Computed values

With transition-state theory on HSE06-D3(BJ)//r2SCAN+rVV10, we obtain for the ligand transfer F* + Hacac → acac* + HF, which hands acac to a top Si atom (originally bonded to 3 N and 1 F) on F/NH-terminated β-Si₃N₄(0001) (6.0 F/nm², 6.0 NH/nm²) (in-plane supercell area: 1.50 nm2) (remark: r2SCAN+rVV10 missed its lab check on barriers) a log10 of the rate constant of crossing the barrier in s⁻¹ (from the adsorbed state, 150 °C) of -11.3, a log10 of the rate constant of crossing the barrier in s⁻¹ (from the adsorbed state, 250 °C) of -6.7 and a log10 of the rate constant of crossing the barrier in s⁻¹ (from the adsorbed state, 350 °C) of -3.6.
Calculations on the reaction O-H* + Ta(NtBu)(NMe2)3 → O-Ta(NtBu)(NMe2)2* + HNMe2 (first ligand exchange) on α-cristobalite SiO₂(101) surface with 4.9 single silanol groups/nm² (computational cell spanning 1.63 nm^2) with transition-state theory on HSE06-D3(BJ)//r2SCAN+rVV10 (remark: r2SCAN+rVV10 missed its lab check on barriers; a barrierless path may exist; a lower path may exist) yield a log10 of the rate constant of crossing the barrier in s⁻¹ (from the adsorbed state, 100 °C) of 11.3, a log10 of the rate constant of crossing the barrier in s⁻¹ (from the adsorbed state, 200 °C) of 11.5, a log10 of the rate constant of crossing the barrier in s⁻¹ (from the adsorbed state, 300 °C) of 11.7 and a log10 of the rate constant of crossing the barrier in s⁻¹ (from the adsorbed state, 400 °C) of 11.8.
Calculations on the reaction P(SiH3)3(g) → P(SiH3)2* + SiH3* (dissociative adsorption) at the two atoms of one dimer (bare Si and bare Si) on otherwise passivated Si(001)-(2×1):Cl surface (computational cell spanning 2.36 nm^2) with transition-state theory on r2SCAN+rVV10 (remark: this method missed its lab check on barriers) yield a log10 of the rate constant of crossing the barrier in s⁻¹ (from the adsorbed state, 1000 °C) of 11.3.
With transition-state theory on rev-vdW-DF2//r2SCAN+rVV10, we obtain for the reaction SnH3* + H* → SnH2* + H2(g) (elimination from an adsorbed fragment; the group's H leaves with the other site's H) at neighbouring atoms of two dimers in one row (Ge-SnH3 and Ge-H) on otherwise H-covered Ge(001) with a (2×1) reconstruction (2.56 nm² simulation cell) (remark: not checked against measurements) a log10 of the rate constant of crossing the barrier in s⁻¹ (300 °C) of 1.0, a log10 of the rate constant of crossing the barrier in s⁻¹ (400 °C) of 3.0 and a log10 of the rate constant of crossing the barrier in s⁻¹ (500 °C) of 4.6.